{"formula": "BaZrSe3", "sg": "Pm-3m", "xc": "r2SCAN+rVV10", "average Bader volume of Ba [Å3]": 29.6, "average Bader volume of Zr [Å3]": 12.8, "average Bader volume of Se [Å3]": 33.8}
{"formula": "ZrPt4In", "sg": "Cmcm", "xc": "r2SCAN", "average Bader volume of Zr [Å3]": 12.0, "average Bader volume of Pt [Å3]": 19.3, "average Bader volume of In [Å3]": 17.2}
{"formula": "Sc2Ni3Si2", "sg": "Pbam", "xc": "r2SCAN", "average Bader volume of Sc [Å3]": 10.5, "average Bader volume of Ni [Å3]": 15.6, "average Bader volume of Si [Å3]": 14.9}
{"formula": "Fe5Pt", "sg": "Cmmm", "xc": "r2SCAN", "average Bader volume of Fe [Å3]": 11.4, "average Bader volume of Pt [Å3]": 18.4}
{"formula": "Zr5CuAl2", "sg": "Pbam", "xc": "r2SCAN", "average Bader volume of Zr [Å3]": 18.6, "average Bader volume of Cu [Å3]": 19.8, "average Bader volume of Al [Å3]": 23.2}
{"formula": "AgGaAl4S8", "sg": "P-42m", "xc": "r2SCAN", "average Bader volume of Ag [Å3]": 22.8, "average Bader volume of Ga [Å3]": 12.4, "average Bader volume of Al [Å3]": 5.3, "average Bader volume of S [Å3]": 30.9}
{"formula": "C4H6HgN8S2", "sg": "P2_1/c", "xc": "r2SCAN+rVV10", "average Bader volume of Hg [Å3]": 23.1, "average Bader volume of C [Å3]": 8.1, "average Bader volume of N [Å3]": 12.5, "average Bader volume of H [Å3]": 6.0, "average Bader volume of S [Å3]": 25.3}
{"formula": "Li2AgPaS4", "sg": "P2/m", "xc": "r2SCAN", "average Bader volume of Li [Å3]": 3.9, "average Bader volume of Ag [Å3]": 18.1, "average Bader volume of Pa [Å3]": 18.5, "average Bader volume of S [Å3]": 28.3}
{"formula": "Ni2CuB", "sg": "C2/m", "xc": "r2SCAN", "average Bader volume of Ni [Å3]": 10.0, "average Bader volume of Cu [Å3]": 11.4, "average Bader volume of B [Å3]": 6.6}
{"formula": "La2MgNi2", "sg": "P4/mbm", "xc": "r2SCAN", "average Bader volume of La [Å3]": 24.2, "average Bader volume of Mg [Å3]": 15.2, "average Bader volume of Ni [Å3]": 24.8}
{"formula": "La2Ag2Sn3", "sg": "Cmcm", "xc": "r2SCAN", "average Bader volume of La [Å3]": 24.9, "average Bader volume of Ag [Å3]": 22.0, "average Bader volume of Sn [Å3]": 30.4}
{"formula": "vanadomalayaite (CaVSiO5)", "xc": "r2SCAN+U", "average Bader volume of Ca [Å3]": 11.7, "average Bader volume of V [Å3]": 6.8, "average Bader volume of Si [Å3]": 2.8, "average Bader volume of O [Å3]": 13.7}